{"compound": "ZnZr2Si", "space_group": "Amm2, orthorhombic", "method": "PET-OMat-S (machine-learned potential)", "bulk modulus B [GPa]": 119}
{"compound": "ZnK2O2", "space_group": "Ibam, orthorhombic", "system": "neutral lithium interstitial (Li_i), 30-atom host supercell", "method": "LDA", "calculated widest DOS gap near the Fermi level E_F [eV]": 1.758, "calculated E_gap (HOMO-LUMO) [eV]": 0.000}
{"compound": "AlNi6Mo", "space_group": "P4/mmm, tetragonal", "system": "neutral molybdenum vacancy defect (Vac_Mo), 32-atom host supercell", "method": "HSE", "DOS within ~0.4 eV of E_F [states/eV per atom]": 0.379}
{"compound": "IrTi4Zr", "space_group": "C2/m, monoclinic", "method": "r²SCAN", "smallest interatomic separation [Å]": 2.567}
{"compound": "Ti6Ta2Si5Ge3", "space_group": "Pm, monoclinic", "system": "substitutional zirconium on the tantalum site (Zr_Ta) (next to 3 Ge, 5 Si, 2 Ta and 2 Ti), 1-in-4 replacement", "method": "HSE", "DOS within ~0.4 eV of E_F [states/eV per atom]": 0.384}
{"compound": "Ni7Ru", "space_group": "Fm-3m, cubic", "system": "substitutional palladium on the ruthenium site (Pd_Ru), 1-in-4 replacement", "method": "r²SCAN", "DOS within ~0.4 eV of E_F [states/eV per atom]": 1.117, "degree of spin polarisation around E_F [%]": -63.35, "net spin magnetisation per cell [Bohr magnetons]": 26.41, "largest atomic spin magnetic moment [Bohr magnetons]": 1.456}
{"compound": "BiAuPd4Mg2", "space_group": "R-3m, rhombohedral", "system": "neutral gold vacancy defect (Vac_Au), 32-atom host supercell, chemical potentials taken from the elemental phases", "method": "r2SCAN+SOC", "formation enthalpy [eV]": 1.69}
{"compound": "Si4C", "space_group": "C2", "system": "neutral C vacancy, 40-atom cell", "method": "r²SCAN", "mean radial shift ⟨Δr⟩ of the defect's first neighbours (negative if inward) [Å]": -0.075, "largest displacement of a host atom [Å]": 0.390}
{"compound": "GdSi", "system": "(010) film, about 8 Å thick", "method": "HISS", "work function φ [eV]": 3.25}
{"compound": "Bi2CsF7", "space_group": "Cmmm, orthorhombic", "system": "(100) surface plane, film thickness 3.6 Å", "method": "r2SCAN+SOC", "remark": "doubtful: it includes the strain energy of another functional's geometry", "γ_surf [J/m²]": 0.27}
{"compound": "In2Nb3Hf", "space_group": "P1, triclinic", "method": "r²SCAN", "Debye characteristic temperature from elastic data [K]": 261.9}
{"compound": "TaTi", "space_group": "Cmmm, orthorhombic", "system": "(100) surface plane, film thickness 9.3 Å", "method": "optPBE-vdW", "remark": "doubtful: it includes the strain energy of another functional's geometry", "γ_surf [J/m²]": 2.11}
{"compound": "Ga2InP2As", "space_group": "Pmm2, orthorhombic", "system": "substitutional silicon on the arsenic site (Si_As) (next to 4 Ga), 1-in-4 replacement", "method": "GGA-PBEsol", "calculated widest DOS gap near the Fermi level E_F [eV]": 0.624, "calculated E_gap (HOMO-LUMO) [eV]": 0.000}
{"compound": "Ti6N5", "space_group": "C2/m", "system": "(110) surface, 12.8 Å film", "method": "r²SCAN", "calculated bandgap energy [eV]": 0.00}
{"compound": "AgCuAu2Ge8P8", "space_group": "P2, monoclinic", "method": "r²SCAN", "mass density [g/cm³]": 6.080, "mean nearest-neighbour (NN) spacing [Å]": 2.353, "lattice parameter a [Å]": 6.425, "unit-cell edge length b [Å]": 3.854, "lattice parameter c [Å]": 15.38, "conventional unit-cell parameter β [deg]": 91.80}
{"compound": "HgTlCl3", "space_group": "Pnma, orthorhombic", "system": "(100) surface plane, film thickness 9.1 Å", "method": "HISS", "CBM depth below vacuum [eV]": 3.42}